PBEsol run on Cs2Cd2SPo2 (C2/m) finished: transverse sound velocity vt of the polycrystalline aggregate = 1.178 km s⁻¹, Debye temperature derived from elastic moduli = 116.3 K
PBEsol run on CaNb2Ir2 (I4/mmm) finished: average DOS within approximately ±0.4 eV of the Fermi level = 0.521 states/eV per atom, shear modulus (VRH average) = 53.81 GPa, aggregate Young's modulus Y (VRH) = 145.1 GPa, elastic stiffness constant C11 = 242.3 GPa, elastic stiffness constant C12 = 127.5 GPa, elastic stiffness constant C13 = 119.4 GPa
vdW-DF-C09 run on (110) Co1 Fe1 Ni1 Pd1 surface (P4mm, #99), film thickness 3.6 Å (remark: doubtful) finished: spin polarisation in the vicinity of the Fermi level = -60.93 %
PBEsol run on Cs2MgBr3Cl (Immm) finished: volume per atom = 34.1 A^3/atom
GAM run on Rh3Pd (P4/mmm) finished: average DOS within approximately ±0.2 eV of the Fermi level = 1.648 states/eV per atom, mean carrier speed at the Fermi energy = 3.175 10⁵ m/s
v2-sregTM run on Ge2 Hf1 Ta1 V2 (P4mm, #99) finished: average DOS within approximately ±0.4 eV of the Fermi level = 0.462 states/eV per atom
PBEsol run on Ca1 P4 Pd4 Sr3 (Pmm2, #25) finished: bulk elastic modulus = 84 GPa
rev-vdW-DF2 run on Hf1 In2 O5, (001)-oriented slab, thickness ≈ 11 Å, indices referred to the ordered cell, Ga substituted for the outermost In finished: CBM depth below vacuum = 4.91 eV
r2SCAN run on SnGe5 (C2221), Ga substituting for Ge (site 2 of 4), 1 in 20 finished: average DOS within approximately ±0.4 eV of the Fermi level = 0.147 states/eV per atom
TM run on Ni6 Ta1 Zn1 (P-6m2, #187), neutral Zn_Ni defect (site 1 of 2), supercell of 24 atoms (remark: doubtful: the average over energy may be far from the value at the Fermi level itself, and can even change the other way) finished: average DOS within approximately ±0.4 eV of the Fermi level = 0.605 states/eV per atom
r2SCAN run on (010) Bi1 Sc5 surface (Cmmm, #65), film thickness 7.0 Å finished: surface energy σ = 1.53 J/m2
BEEF-vdW run on Co1 Cr8 (C2/m, #12) finished: magnetic moment per atom = 0.29 μ_B/atom
r2SCAN run on Al4 Ba2 Cu1 Ga3 (P-4m2, #115), neutral Vac_Ga defect (5-fold site), 30-site supercell, all Δμ = 0 relative to the elemental phases finished: energy of formation = 1.74 eV
MACE-MPA-0+D3(BJ) (machine-learned potential) run on Cd4 S4 Se1 Zn1 (Cm, #8), neutral Vac_S defect (site 3 of 4), 30-site supercell, all Δμ = 0 relative to the elemental phases finished: energy of formation = 3.06 eV
PBEsol run on (11-20) Al1 C2 Cr1 Ti4 surface (P-6m2, #187), film thickness 6.0 Å (remark: doubtful) finished: magnetic moment per atom = 0.12 μ_B/atom
WC run on La7 Mg1 (Fm-3m, #225), neutral Vac_La defect (next to 10 La and 2 Mg), 32-atom supercell, Mg-rich conditions (remark: doubtful: it includes the strain energy of another functional's geometry) finished: energy of formation = 1.99 eV
HSE12s run on Mg5 Y3 (Cmmm, #65), neutral Mgᵢ defect, supercell of 32 atoms finished: average DOS within approximately ±0.4 eV of the Fermi level = 0.627 states/eV per atom
r²SCAN+rVV10 run on (100) Mg4 Ni1 O5 surface (C2/m, #12), film thickness 17.1 Å finished: maximum site-projected spin moment = 1.664 Bohr magnetons
PBEsol run on Pb5 Se2 Sn2 Te5 (Cm, #8), Ga_Pb defect (site 5 of 5), 1/15 substitution finished: calculated ε(lowest unoccupied) − ε(highest occupied) = 0.000 eV
mBJ run on Cr1 In2 O6 Sc1 (R3, #146) finished: maximum site-projected spin moment = 2.744 Bohr magnetons
MS0 run on Mo2IrCo (P4/mmm), (110) surface, 3.8 Å film (remark: doubtful: it includes the strain energy of another functional's geometry) finished: surface energy σ = 3.21 J/m2
WC run on Cu1 O6 Sc1 Sr2 (Fm-3m, #225) finished: average DOS within approximately ±0.4 eV of the Fermi level = 0.512 states/eV per atom
LDA run on C2 Co1 La1 (Amm2, #38), Rh_Co defect, 1/8 substitution finished: average DOS within approximately ±0.4 eV of the Fermi level = 0.442 states/eV per atom
PBE0 run on Al6 As5 P1 (Cm, #8), neutral Vac_Al defect (site 3 of 4), supercell of 36 atoms (remark: doubtful: differences from other cells or methods may come from unequal k-meshes, smearings or other settings) finished: calculated largest energy gap near the Fermi level = 1.122 eV, calculated ε(lowest unoccupied) − ε(highest occupied) = 1.122 eV, total spin magnetic moment of the cell = 3 Bohr magnetons, maximum site-projected spin moment = 0.294 Bohr magnetons
WC run on Mg1 Mn1 Pt1 Rh1, (110)-oriented slab, thickness ≈ 9 Å finished: work function φ = 4.17 eV
r2SCAN run on (110) ordered Zr₀.₈Ti₀.₂In surface (P4/mmm, #123), film thickness 6.5 Å finished: average DOS within approximately ±0.2 eV of the Fermi level = 1.096 states/eV per atom
r2SCAN run on sanguite (KCuCl3) (P21/c) (remark: not the ground state) finished: magnetic moment per atom = 0.20 μ_B/atom
HSE06 run on Hf2 N4 Ti1 Zr1 (P3m1, #156) finished: average DOS within approximately ±0.2 eV of the Fermi level = 0.236 states/eV per atom
HISS run on Co1 Ni2 Si2 Ti1 (P2₁/m, #11), neutral Vac_Ni defect (4-fold site), supercell of 24 atoms finished: average DOS within approximately ±0.4 eV of the Fermi level = 0.362 states/eV per atom
r2SCAN run on Cu1 Hf4 Rh1 (P4/mmm, #123), neutral Vac_Cu defect, 24-site supercell, all Δμ = 0 relative to the elemental phases finished: energy of formation = 1.43 eV
LDA run on Al1 Rh9 V2 (P4/mmm, #123), neutral Rh_V defect, supercell of 48 atoms finished: average DOS within approximately ±0.4 eV of the Fermi level = 0.896 states/eV per atom
r2SCAN run on Be3ZnO4 (I-42m), (100) surface, 10.0 Å film finished: surface energy σ = 3.26 J/m2